Calculated properties

r²SCAN predicts that a (210)-oriented surface of cubic AlF3 (top layer half a plane of AlF2, then F) has an outward displacement of the outermost Al atoms relative to the slab centre of -0.83 Å. r²SCAN with HSE06 band edges gives Zr incorporated on the La sublattice (Zr(La)) in La3Mo4O16F (space group #2) (crystallographic site 2i, (x, y, z) = (0.22, 0.72, 0.38)) (remark: further charges may be stable) a PL FWHM (300 K, hole capture, initial charge 0) of 0.75 eV. r²SCAN gives a neutral Mo vacancy in Mo5Ge3 (space group I4/mcm) (site 4b at 0 0.5 0.25, Mo-rich) a formation energy E_f of 0.6 eV. r²SCAN predicts that a (0001)-oriented surface of SrSbAsO6 (space group #149) (top layer half a plane of Sr, then 3 O) has an outward displacement of the outermost Sr atoms relative to the slab centre of -0.45 Å. r²SCAN with HSE06 band edges predicts that Al on Si's site in Mg2SnSiP4 (space group I-4) (in the growth that favours it most) (remark: further charges may be stable) has a defect formation energy at mid-gap of 0.55 eV. r²SCAN with HSE06 band edges gives N incorporated on the O sublattice (N(O)) in RbBe2P3O10 (space group #15) (8f site at (0.05, 0.27, 0.65)) a (+1/0) level relative to the valence band maximum of 0.15 eV, a donor ionization energy (+1/0) of 7.45 eV, an acceptor ionization energy (0/-1) of 2.62 eV and a (0/-1) level's depth below the conduction band minimum of 4.97 eV. r²SCAN predicts that a (001)-oriented surface of La6Co13Sn (space group #140) (top layer half a plane of Sn, then 2 La) has a work function φ of 3.8 eV. r²SCAN+rVV10 with HSE06 band edges predicts that C incorporated on the As sublattice (C(As)) in Ca3AsCl3 (space group #221) (defect formation energy minimized over growth conditions) has a defect formation energy at mid-gap of 1.36 eV. r²SCAN predicts that a random mixed crystal of Hf0.5V0.5N (space group #225) has an average Hf–N bond length of 2.21 Å and an average V–N bond length of 2.20 Å. r²SCAN with HSE06 band edges predicts that F on Se's site in Li2ZnSnSe4 (space group Pc) (site 2a at 0.38 0.33 0.25) (remark: further charges may be stable) has a PL FWHM (300 K, hole capture, initial charge -1) of 0.39 eV. r²SCAN gives the (100) surface of YbTl (space group Pm-3m) (ending in half a plane of Tl over Yb) a work function φ of 4.0 eV. r²SCAN with HSE06 band edges gives Cl incorporated on the O sublattice (Cl(O)) in Sc2O2S (space group #194) (remark: further charges may be stable) a number of unpaired electrons in the +1 charge state of 0.00 and a number of unpaired electrons in the 0 charge state of 1.